Calculated properties

With CCSD(T) with measured sublimation enthalpies, we obtain for the reaction Mo(PhMe)2(g) + 6 H2(g) → Mo(s) + 7 C2H4(g) a Δ_rH(298 K) of 1.12 eV.
Calculations on Na diffusing interstitially in vanadium aluminium carbide [No. 194] with RPBE on r2SCAN geometries (remark: not checked against measurements) yield a migration barrier within the (001) plane of 0.22 eV, an upper-bound activation energy for migration in three dimensions of 5.70 eV and a formation energy of the highest transition state for Na migration, referenced to bulk Na of 6.33 eV.
With PBEsol, we obtain for wurtzite Al0.75Sc0.25N with Zn on 4.17% of the cation sites and Zr on 4.17% of the cation sites (stress-free, one quasi-random Al32Sc12Zr2Zn2N48 cell, lowest unconstrained path found for polarization reversal in 48 formula units) (remark: not checked against measurements) a polarization reversal barrier of 63.7 meV per formula unit.
Calculations on a C atom (bonded to O and Co) of intact adsorbed CoCp(CO)2 on bare monoclinic HfO2(-111) (coverage 0.76 per nm²) with PBEsol ΔSCF on r2SCAN+rVV10 geometries (remark: its lab check passed, but had no case like this; less sure, as electrons probably drifted into a level that the hole pulls down) yield a C 1s core ionization energy (relative to the vacuum level of the surface with no adsorbate, calibrated using one experimental peak) of 291.61 eV.
Calculations on HI* + O* → OH* + I* on the mixed cobalt–silicon-terminated (110) surface of CoSi₂ with harmonic transition-state theory on r2SCAN+rVV10//rev-vdW-DF2 (remark: the same calculation in rev-vdW-DF2 missed its lab check on barriers) yield a log10 k_b (s⁻¹ per site, unit coverages) at 300 °C of 6.6.
Calculations on SiMe3Cl adsorbed on Ge(111), with one H on each top Ge atom (coverage 0.80 per nm², intact) with r2SCAN+rVV10 yield a Bader charge on the adsorbate (net, positive for electron loss) of -0.01 e and a vacuum-level change caused by the adsorbate of -0.28 eV.
Calculations on the reaction [Pt(NH₂OH)(H₂O)₃]²⁺ ⇌ [Pt(NH₂OH)(OH)(H₂O)₂]⁺ + H⁺ in aqueous solution (ligand, in any protonation state: hydroxylamine) with PBE0-D3(BJ)/SMD//B3LYP-D4 with no outer waters and a literature proton hydration energy (remark: the same calculation in ωB97M-V/SMD missed its lab check; the method's mean absolute error on like measurements is 4.1 log units) yield a pKa (25 °C) of -2.0.
With r2SCAN, we obtain for B replacing Ga adjacent to H in an interstitial position (B_Ga–Hᵢ) in ZB gallium(III) arsenide (charge -1, C3v symmetry, local vibrational mode: the 4th highest of 4) a fraction of the mode's kinetic energy localized on the defect's B atom of 0.85, a fraction of the mode's kinetic energy localized on the defect's H atom of 0.07, a proportion of the vibrational mode's kinetic energy carried by an As neighbour 2.14 Å away from the B of the defect (greatest share of 3 such neighbours) of 0.02, a fraction of the mode's kinetic energy on an As atom 2.14 Å from the defect's B (2nd largest fraction among 3 such atoms) of 0.02, a kinetic energy distribution (KED) fraction for the 3rd most contributing of 3 As atoms located 2.14 Å from the defect B of 0.02 and an angle of the mode eigenvector to a ⟨111⟩ axis at the defect's boron atom of 0 °.
Calculations on Fe replacing Ga adjacent to a vacant N site (Fe_Ga–Va_N) in hexagonal gallium(III) nitride (spin magnetic moments of 4 and 5 μB in charge states +2 and +1, respectively) with DD-r2SCAN (remark: such values missed their lab check) yield a free-to-bound emission linewidth at 0 K (electron capture in charge state +2) of 0.38 eV.
With harmonic transition-state theory on r2SCAN+rVV10//rev-vdW-DF2, we obtain for the reaction Rh(cod)(Cp)* → Rh(cyclo[CCHCHCHCH])(cod)* + H* on Rh(100) (cod: 1,5-cyclooctadiene) (remark: the same calculation in rev-vdW-DF2 missed its lab check on barriers) a log10 of the rate constant of the forward reaction in s⁻¹ at 200 °C of 6.5, a log10 of the rate constant of the forward reaction in s⁻¹ at 300 °C of 7.6, a log10 of the rate constant of the forward reaction in s⁻¹ at 400 °C of 8.4 and a log10 of the reactive sticking coefficient at 300 °C of 0.0.
With harmonic transition-state theory on rev-vdW-DF2, we obtain for the reaction Al(iPr-amd)(C2H5)2* → Al(iPr-amd)(C2H5)* + C2H5* on Al-terminated NiAl(100) (iPr-amd: N,N'-diisopropylacetamidinate) (remark: this method missed its lab check on barriers; a bond is so stretched that an adsorbate may be little more than its pieces) a log10 of the rate constant of the forward reaction in s⁻¹ at 200 °C of 9.3, a log10 of the rate constant of the forward reaction in s⁻¹ at 300 °C of 9.9 and a log10 of the rate constant of the forward reaction in s⁻¹ at 400 °C of 10.3.
Calculations on heavily selenium-doped InN (P63mc, 6.25% of the nitrogen replaced, 2.0×10²¹ dopant atoms/cm³) (periodic neutral impurities, r2SCAN lattice of the undoped host, spin-orbit coupling neglected) with HSE06 on r2SCAN geometries (remark: not checked against measurements) yield an rms electron–defect scattering matrix element of the dopant multiplied by supercell volume Ω, for q = 0.55 Å⁻¹ at 1.44 eV from the conduction band edge of 50 eV Å³.
Calculations on Pt(CH₃)₂(cod)(g) + AlI₃(g) → Pt(CH₃)(cod)I(g) + Al(CH₃)I₂(g) (cod: 1,5-cyclooctadiene) with transition-state theory with Eckart tunneling on ωB97M-V//ωB97X-D3(BJ) (remark: not checked against measurements; part of the path wasn't followed, so the barrier may be higher; overstated, as the saddle lies below the reactants) yield a log10 of the bimolecular rate constant in cm³/(molecule·s) at 100 °C (high-pressure limit) of -9.8, a log10 of the bimolecular rate constant in cm³/(molecule·s) at 200 °C (high-pressure limit) of -9.8, a log10 of the bimolecular rate constant in cm³/(molecule·s) at 300 °C (high-pressure limit) of -10.4 and a log10 of the bimolecular rate constant in cm³/(molecule·s) at 400 °C (high-pressure limit) of -11.2.
With rev-vdW-DF2, we obtain for SiH₃SiH₂ on Co/Si-terminated CoSi(100) with preadsorbed acac (2.6 nm⁻²) (1.56 nm² cell, acac: acetylacetonate) a Bader charge on the adsorbate (net) of 0.10 e, a ΔΦ (after minus before adsorption) of 0.22 eV and a top harmonic vibrational frequency of the adsorbed species of 2146 cm⁻¹.
Calculations on the aqueous cleavage of the Si-Si bond of SiF-Si at a corner of a ten-atom cage cut from silicon and capped with H, as on a (111) face (a cluster model of silicon) by OH⁻ with N(CH3)4⁺ (3 further explicit waters, etchant at 1 mol/L, its parts already together, associative path) with ωB97M-V/C-PCM//B3LYP-D4 (remark: this method missed its lab check) yield a ΔG(separated reactants → reactant complex) at 25 °C of 36.9 kJ/mol, a Gibbs free energy of the first transition state (Si-O bond formation) relative to the separated reactants at 25 °C of 40.9 kJ/mol, a relative Gibbs energy of the intermediate adduct (25 °C, separated reactants taken as zero) of -31.9 kJ/mol, a ΔG(separated reactants → TS2) at 25 °C (H transfer with Si–Si bond breaking) of 1.3 kJ/mol and a free energy of the product complex with respect to the isolated reactants at 25 °C of -102.9 kJ/mol.
With binary-encounter-Bethe (BEB) theory on G0W0 levels//ωB97X-D3(BJ), we obtain for gaseous SiMe(NH2)2 (name: diamido(methyl)silicon) (remark: not checked against measurements) a total cross section for ionization by electron impact at 50 eV of 12.2 Å², a total cross section for ionization by electron impact at 70 eV of 12.7 Å², a total cross section for ionization by electron impact at 100 eV of 12.1 Å², a total cross section for ionization by electron impact at 200 eV of 9.46 Å², a total cross section for ionization by electron impact at 500 eV of 5.47 Å² and a total cross section for ionization by electron impact at 1000 eV of 3.29 Å².
With PBEsol, we obtain for diffusion of nitrogen along the Σ5 (310)[001] symmetrical tilt grain boundary in body-centered cubic tungsten (remark: the same calculation in r2SCAN missed its lab check) an E_m of interstitial N along [001] of 1.15 eV and an E_m of interstitial N along [1-30] of 1.36 eV.
Calculations on La replacing Zr adjacent to H in an interstitial position (La_Zr–Hᵢ) in zircon-type ZrSiO₄ (charge -1, spin 1/2, about C1 symmetry, nucleus: O with 1 H at 0.99 Å, 1 Si at 1.68 Å, 1 Zr at 2.36 Å and 1 La at 2.57 Å, 2.36 Å from the atom with the most spin) with HSE06 (remark: this charge is never the stable one) yield an a_iso(¹⁷O) of 5.83 MHz, an anisotropic ¹⁷O hyperfine coupling constant b (A∥ = a + 2b) of -0.72 MHz, a Voronoi spin population of the atom of 0.026 electrons, a site-projected net spin of s character (PAW sphere) of -0.001 electrons and an atomic p spin population ρ_p (PAW sphere) of -0.002 electrons.
Calculations on a Ga atom (neighbours O at 1.86, 1.90, 1.94, 2.05 and 2.07 Å; nearest metal Ga at 2.77 Å; 2.53 Å from the defect) at interstitial H (charge +1; as a hydroxyl; nearest metals Ga at 2.5 Å, In at 2.6 Å, In at 2.7 Å, Ga at 2.9 Å and Zn at 3.0 Å) in amorphous In-Ga-Zn-O (In:Ga:Zn = 1:1:2) with HSE06 on r2SCAN geometries (remark: such values missed their lab check; a learned potential made the glass) yield a ⁷¹Ga quadrupolar coupling constant C_Q of 13.6 MHz and an EFG asymmetry parameter η of 0.73.
Calculations on Zn on Al's site next to Zr on Al's site in wurtzite AlN [P63mc] (charge +1, spin 1/2, about Cs symmetry, nucleus: Zn with 4 N at 1.96 to 2.18 Å, part of the defect, 2.18 Å from the atom with the most spin) with r2SCAN on HSE06 geometries (remark: the isotropic part lacks core polarization) yield an isotropic part of the zinc-67 hyperfine coupling of -47.7 MHz and a Zn-67 anisotropic HFCC A_dip (A∥ = A_iso + 2A_dip) of 9.44 MHz.
With PBEsol, we obtain for 2-atom zinc cluster on an unsupported MoS₂ monolayer with one out of 16 upper-layer S atoms missing (lowest-energy isomer identified, without surface reaction) (remark: the same calculation in r2SCAN+rVV10 missed its lab check; the flat form isn't level) a formation energy per atom with respect to bulk metal of 0.62 eV and an E_b = (E_slab + n E_atom − E_cluster/slab)/n of 0.97 eV.
With HSE06 on r2SCAN geometries, we obtain for Zn₂SnO₄ (P₄₁₂₂) with 12.5% of the Zn sites occupied by Al (3.1×10²¹ cm⁻³) (neutral dopant in a periodic supercell, site coordinated by 6 O, undoped r2SCAN lattice parameters, without SOC) (remark: not checked against measurements) a Fermi level position above the CBM of 1.973 eV.
Calculations on C replacing O, plus added H, near the interface of an amorphous Al₂O₃ layer on amorphous InGa₃Zn₂O₈ (1.8 Å from interface 1 on the amorphous InGa₃Zn₂O₈ side) with r2SCAN (remark: one site in one model; shallow levels aren't counted; the passivant doesn't stay bonded at the defect; includes a wider rearrangement of the stack) yield a charge state stable throughout the band gap of amorphous InGa₃Zn₂O₈ of 7 e.
With HISS, we obtain for B replacing C adjacent to a vacant Si site (B_C–Va_Si) in 4H-carborundum (hexagonal Si site plus cubic (k) C site, M(q = -1) = 2 μ_B, M(q = -2) = 1 μ_B) (remark: the same atoms are lower as another defect; such values missed their lab check) a vertical emission energy for recombination of a conduction band electron with the defect in charge state -1 of 0.48 eV, an E_opt (vertical), electron photoionization to the conduction band from charge -2 of 1.33 eV, a vertical emission energy for recombination of a valence band hole with the defect in charge state -2 of 2.35 eV and a vertical excitation energy from the VBM to the defect level, initial charge state -1 of 3.20 eV.